DFT results

Y2Pt6P (R-3m), (0001) surface, 11.3 Å film
functional: r2SCAN+SOC
work function Φ: 4.75 eV

intermetallic Sr4Mg3Ag (P4/mmm, #123), (110) facet, film thickness 5.7 Å
functional: r2SCAN+rVV10
work function Φ: 2.67 eV

hafnium copper silicide Hf2CuSi4 (Cmcm, #63), (001) facet, film thickness 5.5 Å
functional: DFT (LDA)
work function Φ: 4.37 eV

NbW2Ge2Si4 (I4mm), (110) surface, 6.9 Å film
functional: r2SCAN+SOC
work function Φ: 4.27 eV

CaRuIrSi2 (I-4m2), (100) surface, 6.2 Å film
functional: DFT-r2SCAN
work function Φ: 4.31 eV

intermetallic YScPd2Ga2 (P-3m1, #164), (11-20) facet, film thickness 8.8 Å
functional: DFT-r2SCAN
work function Φ: 4.12 eV

Ti2NbPt3 (Imma), (001) surface, 17.7 Å film
functional: DFT-PBEsol
work function Φ: 4.44 eV

intermetallic Ta8Nb3 (C2/m, #12), (110) facet, film thickness 13.3 Å
functional: DFT-HSE06
work function Φ: 4.12 eV